DFT results

Crystal & Space group & Functional & Remark & Energy relative to the P3121 structure [meV/atom] \\
\hline
beta-boron oxide & - & DFT-LDA & doubtful: it includes the strain energy of another functional's geometry & -103.2 \\
fluorite-type silica & No. 225 & DFT (PBEsol) & - & 1120 \\
GeS2 & P63/mmc & r2SCAN meta-GGA & doubtful: it includes the strain energy of another functional's geometry & 451.9 \\
ZrO2 (zirconia) & No. 61 & rigid-ion Morse (force field) & - & -799.3 \\